First-principles data

With PBE, we obtain for a F atom occupying an O lattice site (site 4 of 8) in NbTaAl2O8 (P1, #1) (1 in 24) a lattice parameter along the a axis of 3.815 Å, a b of 6.426 Å, a c-axis length of 6.539 Å, an avg. dopant–NN distance (2 neighbors) of 2.018 Å and a lattice volume change on a per-atom basis of 0.748 %.
With PBEsol, we obtain for a (11-20) slab of nickeline (NiAs) (P63/mmc, #194) (3.6 Å film) an average DOS within approximately ±0.4 eV of the Fermi level of 0.550 states/eV per atom.
With LDA, we obtain for the (100) theta-Al2O3 surface (11.6 Å film) an ionization energy of 7.28 eV.
With HSE06@PBE, we obtain for the (001) rutile HfO2 surface (6.4 Å film) an ionization energy of 7.71 eV.